Computed values

| Compound | Symmetry | Functional | Remark | Formation energy [eV per atom] |
|---|---|---|---|---|
| HoNi₃Ga₇ | R3̄c, #167 | GGA-PBE | - | -0.4 |
| Li2Ce | Fd-3m | SevenNet-l3i5 (machine-learned potential) | - | 0.2 |
| HfTi$_{2}$VO$_{8}$ | Imm2 | r2SCAN meta-GGA | - | -3.3 |
| CoNi$_{2}$B$_{3}$ | C2/m | DFT-LDA | doubtful: it includes the strain energy of another functional's geometry | -0.4 |
| K$_{2}$GeAs$_{2}$ | Ibam | rev-vdW-DF2 | doubtful: it includes the strain energy of another functional's geometry | -0.4 |
| Sr2HfNbO6 | P4/mmm | SevenNet-l3i5 (machine-learned potential) | - | -3.0 |
| SrRuO$_{3}$ | P4/mbm | SCAN | doubtful: it includes the strain energy of another functional's geometry | -2.1 |
| ordered PdSi$_{0.25}$Ge$_{0.75}$ | Pm | SevenNet-l3i5 (machine-learned potential) | - | -0.5 |
| HfZrO4 | P21/c | MACE-MPA-0+D3(BJ) (machine-learned potential) | - | -3.6 |
| LiBiO$_{3}$ | R$\bar{3}$c | GGA-PBEsol | - | -1.2 |
| PbCdSeTe | P3m1 | PET-OMat-S (machine-learned potential) | - | -0.4 |
| ordered Sc$_{0.5}$Al$_{0.5}$N | Pna2$_{1}$ | PET-OMAD-S (machine-learned potential) | doubtful: it relaxed to a cell whose proportions differ from the given one's by over 8% | -1.6 |